crystal	system	functional	remark	lowest zone-center optical phonon (24-atom cell, no LO-TO splitting) [cm-1]	highest zone-center optical phonon (24-atom cell, no LO-TO splitting) [cm-1]
Ruddlesden-Popper phase Sr3Zr2O7	stress-free, space group Cmc21	DFT (PBEsol)	not checked against measurements	82	766